Calculated properties

r²SCAN+rVV10 run on Pmc21 AlGaN2(100) [wurtzite (11-20)] on C2/c Ta2O5(100) finished: work per unit area to separate the interface into two free surfaces = 2.74 J m-2, minimum distance across the interface d_min = 1.81 Å, interface dipole barrier = -1.21 eV